Formula  Space group  Case  Method  Remark  Result
splitting of surface-bound SiBr into adsorbed bromine and silicon atoms on W(110)  -  -  rev-vdW-DF2  not checked against measurements  reaction energy for separately adsorbed reactants and products -0.87 eV
amorphous Si3N4 film surface with NH2 and NH site densities of 4.3 and 4.3 nm⁻², respectively  -  reaction [C2H3O2]* + Ru(EtCp)2 → EtCp* + [C2H3O2]Ru(EtCp) (Ru(EtCp)2 = bis(ethylcyclopentadienyl)ruthenium) at a full inhibitor layer of acetic acid (bound by AcOH + NH2* → C2H3O2* + NH3; 4.3 per nm²), less one molecule per cell,, 1.16 nm² cell, gas at 10 Pa  transition-state theory on HSE06-D3(BJ)//r²SCAN+rVV10  not checked against measurements; from a constrained structure, not a true saddle; its edge-sharing tetrahedra may be unusually reactive; one patch of a glass that a learned potential made; the final products' energy is unknown; the slab has a lower form; with estimated vibrations  log10 of the site-normalised net rate (s⁻¹) at 150 °C, parallel reactions not considered -55.6; log10 of the site-normalised net rate (s⁻¹) at 250 °C, parallel reactions not considered -45.2; log10 of the site-normalised net rate (s⁻¹) at 350 °C, parallel reactions not considered -38.2
gas-phase dissociative ionization e⁻ + Rh(hfac) → Rh + hfac⁺ (rearranged) + 2 e⁻  -  hfac: hexafluoroacetylacetonato  ωB97M-V//ωB97X-D3(BJ)  not checked against measurements; a ground state's spin is unsure; an atom's spin-orbit lowering may be too small  reaction threshold energy from thermochemistry at 0 K 13.84 eV
TaPt3  Pmmn  r2SCAN structure, axes a < c < b  r²SCAN+SOC  -  areal ballistic conductance for transport normal to the (111) plane 0.407 ×10¹⁵ S/m²